Hf4NbTi3 (Pmm2, #25); r²SCAN; interband part of Im ε(ω) at a photon energy of 3 eV: 16; interband part of Im ε(ω) at a photon energy of 5 eV: 7.7